Calculated properties

| compound | space group | method | result |
|---|---|---|---|
| Ga$_5$N$_4$As | I$\bar{4}$m2 | r²SCAN | volume 13.2 Å³/atom |
| TaN | P6$_3$/mmc | HSE | density of states within about 0.4 eV of the Fermi level 0.121 states/eV per atom |